Crystal & System & Theory & Shortest C–Ir bond length between adsorbate and surface [Å] & Longest intra-adsorbate Ir-C bond length [Å] & Longest C-C bond length in the adsorbate [Å] \\
\hline
Ir(CH2CHCHCH2)Cp adsorbed on Ir(111) precovered with 5.6 CO per nm² & 1.61 nm² cell & rev-vdW-DF2 & 2.28 & 2.33 & 1.48 \\